Calculated properties

monoclinic Tl$_{2}$USbTe$_{4}$ (P2/m) / r2SCAN+rVV10 / calculated band-gap energy 0.00 eV
monoclinic CuSbTe$_{3}$ (P2$_{1}$/m) / r2SCAN+rVV10 / ⟨q$_{Bader}$⟩(Cu) 0.24 e / ⟨q$_{Bader}$⟩(Sb) 0.53 e / ⟨q$_{Bader}$⟩(Te) -0.25 e
TiV3O8 (Cc) / r2SCAN+U / Ti atomic magnetic moment μ(Ti) 0.04 μ_B
rhombohedral CuCoO$_{3}$ (R$\bar{3}$) / r2SCAN+U / separation of the two highest valence bands in the VBM spin channel 0.01 eV
monoclinic CuC$_{4}$N$_{2}$H$_{4}$Cl$_{2}$ (C2/m) / r2SCAN+rVV10 / effective mass of conduction electrons along a direction inclined 18° to the reciprocal lattice vector a* 5.5 m0 / electron effective mass along b 6.5 m0 / electron effective mass at 18° from the c axis 23 m0
SrAgIrF6 (P-31c) / hybrid DFT (HSE06) / calculated minimum direct energy gap 3.77 eV / calculated E$_{gap}$ with SO coupling 3.40 eV / calculated smallest direct gap including spin–orbit coupling (SOC) 3.40 eV
monoclinic Sr$_{4}$AlNbO$_{8}$ (P2$_{1}$/c) / DFT (r2SCAN) / mean atomic volume 14.6 Å³ per atom
tetragonal HfRhPdZn (I$\bar{4}$m2) / DFT (r2SCAN) / density of states at the Fermi level with spin-orbit coupling 0.29 per eV per atom